Zn2VO9P2 in I4cm, #108; r2SCAN+U and HSE06; electronic permittivity 2.74; ionic permittivity 4.33; refractive index 1.66; birefringence 0.034; reflectance below the gap 0.061; electronic polarisability 15.8 Å³ per formula unit
LaO(NO3) in Pcca; r2SCAN and r2SCAN+rVV10; electronic permittivity 3.47; ionic permittivity 7.15; refractive index 1.86; birefringence 0.037; reflectance below the gap 0.091; electronic polarisability 8.23 Å³ per formula unit
Cr2InMnO6 in P1, #1; r2SCAN+U and HSE06; electronic permittivity 5.07; ionic permittivity 7.10; refractive index 2.25; birefringence 0.142; reflectance below the gap 0.148; electronic polarisability 14.5 Å³ per formula unit
MgAs2O6 in P-31m, #162; DFT-HSE06; electronic permittivity 3.36; refractive index 1.83; birefringence 0.196; reflectance below the gap 0.086; electronic polarisability 9.41 Å³ per formula unit
Se in C2221, #20; DFT-HSE06; electronic permittivity 7.07; refractive index 2.66; birefringence 0.526; reflectance below the gap 0.206; electronic polarisability 4.67 Å³ per formula unit; vs experiment: Se (amorphous): electronic permittivity = 6.6 (298 K); Se (amorphous, glassy): refractive index = 2.94 (at 400 nm); Se (trigonal, P3121): size of the birefringence = 1.04
SrV2O5 in Pmmn; r2SCAN+U and HSE06; electronic permittivity 3.76; ionic permittivity 4.90; refractive index 1.94; birefringence 0.090; reflectance below the gap 0.102; electronic polarisability 12.2 Å³ per formula unit
MnSb2O6 in P-31m, #162; r2SCAN+U and HSE06; electronic permittivity 3.68; ionic permittivity 7.00; refractive index 1.92; birefringence 0.163; reflectance below the gap 0.099; electronic polarisability 12.4 Å³ per formula unit
ZnMoO4 in C2/m; DFT-HSE06; electronic permittivity 3.55; refractive index 1.88; birefringence 0.061; reflectance below the gap 0.094; electronic polarisability 8.81 Å³ per formula unit